First-principles data

Crystal; Space group; System; Theory; Remark; Bulk modulus [GPa]; lab value
Hf8PdRu3; P4/mmm; -; DFT-PBEsol; -; 158; -
MnPPd5; P4/mmm; -; MACE-MPA-0 (machine-learned potential); -; 151; -
Ag2InSb; P2_1/m; -; PET-OMat-S (machine-learned potential); -; 59; -
ScCuPb; P63mc; -; PET-OMat-S (machine-learned potential); -; 76; -
Zr6ZnBi2; P-62m; -; DFT-HSE06; -; 111; -
Hg2MgS3; Cc; -; DFT-PBEsol; -; 59; -
OsSi2Zr2; C2/m; -; DFT-r2SCAN; -; 177; -
α-cristobalite O2Si; P4_12_12; -; DFT-PBEsol; -; 13; bulk modulus 16.4 GPa (α-cristobalite, 298 K, adiabatic, Voigt-Reuss-Hill average)
CdGeILa; R-3m; -; PET-OMat-S+D3(BJ) (machine-learned potential); -; 32; -
Tl2CdTe2; P21/m; -; PET-OMat-S (machine-learned potential); -; 13; -
CoKSe2; C2/c; -; PET-OMat-S (machine-learned potential); not the ground state; 16; -
AgGdO2; R-3m; -; DFT-PBEsol; -; 113; -
SrTa2O6; P4/mmm; -; DFT-PBEsol; -; 212; -
Cu2IrNi2; Imm2; -; MACE-MPA-0 (machine-learned potential); -; 182; -
ordered Mg0.75Zn0.125Cd0.125Rh; Cmmm; -; MACE-MPA-0 (machine-learned potential); -; 113; -
K2CdSn; Cmcm; -; DFT-r2SCAN; -; 15; -
NiPtZn7; Fmm2; fixed PtZn7Ag cell; DFT-r2SCAN; -; 85; -
cubic double perovskite Ba2CdO6Os; -; -; DFT-PBEsol; -; 134; -
ordered Ca0.5Sr0.5S0.5Te0.5; R3m; -; DFT-PBEsol; -; 46; -
AlHfS2; R-3m; -; MACE-MPA-0 (machine-learned potential); -; 41; -
CsCl-type YZn; -; -; rev-vdW-DF2; -; 64; bulk modulus 62 GPa
S6Sn2Ti; P-31m; -; r2SCAN+rVV10; -; 36; -
MgScBi; P4/nmm; -; DFT-PBEsol; -; 47; -
WTiSiC3; P3m1; -; DFT-r2SCAN; -; 211; -